gaseous CrOF⁺, triplet, cation of: fluorooxochromium | ωB97X-D3(BJ) | Cr partial atomic charge (Hirshfeld): 1.29 e | O partial atomic charge (Hirshfeld): -0.10 e | F partial atomic charge (Hirshfeld): -0.18 e | net Hirshfeld spin population at the Cr site: 2.26 | net Hirshfeld spin population at the O site: -0.32 | net Hirshfeld spin population at the F site: 0.05
gaseous CrO⁺, quartet, cation of: chromium monoxide | ωB97X-D3(BJ) | Cr partial atomic charge (Hirshfeld): 1.24 e | O partial atomic charge (Hirshfeld): -0.24 e | net Hirshfeld spin population at the Cr site: 3.26 | net Hirshfeld spin population at the O site: -0.26
gaseous CrO2H(OiPr), name: hydrido(isopropoxo)dioxochromium | ωB97X-D3(BJ) | Cr partial atomic charge (Hirshfeld): 0.70 e | q_Hirshfeld of each terminal O on the central Cr: -0.30 e | q_Hirshfeld(terminal H on central Cr): -0.06 e | Hirshfeld charge of the isopropoxy group: -0.03 e